{"formula": "orthorhombic CuAl2BO6", "sg": "Pnma, No. 62", "xc": "r2SCAN+U", "calculated energy band gap [eV]": 0.88}